{"formula": "individual Mo atom on the (111) surface of Rh", "xc": "DFT-PBEsol", "nearest-neighbor Rh distance at the lowest-energy site [Å]": 2.28, "adatom height at the lowest-energy site, relative to the outermost atom of the clean surface [Å]": 1.65, "atoms-in-molecules (AIM) charge at the lowest-energy site [e]": 0.71, "magnitude of the adatom's Hirshfeld magnetic moment (spin only) at the lowest-energy site [μB]": 0.00, "E(hcp) − E(fcc) [eV]": -0.210}